First-principles data

RhSnSbO6 (space group P42nm) (at 600 K) was studied in DFT-r2SCAN, where its lattice thermal conductivity within one 100 nm grain (a) equals 9.0 W/(m K), its lattice thermal conductivity within one 100 nm grain (b) equals 9.0 W/(m K) and its lattice thermal conductivity within one 100 nm grain (c) equals 11 W/(m K).
Within DFT-r2SCAN, Li6Sr3Nb2O11 (space group Pmma) is found to have a rms displacement at 298 K (Nb, a) of 0.064 Å, a rms displacement at 298 K (Nb, b) of 0.061 Å, a rms displacement at 298 K (Nb, c) of 0.063 Å, a rms displacement at 298 K (O, a) of 0.088 Å, a rms displacement at 298 K (O, b) of 0.083 Å and a rms displacement at 298 K (O, c) of 0.086 Å.
WCu$_2$Te$_4$ (space group I$\bar{4}$2m) was studied in r²SCAN+rVV10 and r²SCAN, where its hole Frohlich coupling equals 0.089, its hole polaron binding equals 1.4 meV, its hole polaron mass equals 0.62 m_e and its mean longitudinal polar phonon equals 16 meV.
Conduction electrons in Al$_2$GeO$_5$ (space group Cmcm) was studied in HSE06 with spin–orbit coupling, where its highest power factor over relaxation time (300 K) equals 2.8 ×10¹⁰ W/(m K² s), its highest power factor over relaxation time (600 K) equals 7.5 ×10¹⁰ W/(m K² s) and its highest power factor over relaxation time (900 K) equals 13 ×10¹⁰ W/(m K² s).
Within r²SCAN+U, norrishite (Mn$_2$LiKSi$_4$O$_{12}$) (T = 300 K) is found to have a lattice thermal conductivity within one 100 nm grain (a) of 7.3 W/(m K), a lattice thermal conductivity within one 100 nm grain (b) of 7.5 W/(m K) and a lattice thermal conductivity within one 100 nm grain (c) of 0.80 W/(m K).
Experiment gives RbI (Fm-3m) a zone-centre LO phonon of 103 cm⁻¹ (infrared reflectivity oscillator fit) and a Debye temperature of 99 K (NaCl type, diffraction, from X-ray Debye-Waller factors). B1 rubidium iodide was studied in r²SCAN+rVV10, where its highest phonon frequency equals 107 cm-1, its highest longitudinal phonon frequency at gamma equals 107 cm-1, its mean phonon frequency equals 62 cm-1, its Debye temperature of the mean phonon frequency equals 118 K, its widest phonon gap equals 0 cm-1 and its zero point energy equals 11.5 meV/atom.
cobalt orthovanadate (Co$_3$V$_2$O$_8$) (space group Cmc2$_1$) was studied in r²SCAN+U, where its specific heat at 300 K equals 0.605 J/(g K).
Within r²SCAN with spin–orbit coupling, conduction electrons in LaGeS$_3$ (space group P2$_1$/c) is found to have a Seebeck coefficient at 300 K (doping 1e+18 per cm³) of -574 μV/K, a Seebeck coefficient at 300 K (doping 1e+19 per cm³) of -378 μV/K, a Seebeck coefficient at 300 K (doping 1e+20 per cm³) of -194 μV/K and a Seebeck coefficient at 300 K (doping 1e+21 per cm³) of -64 μV/K.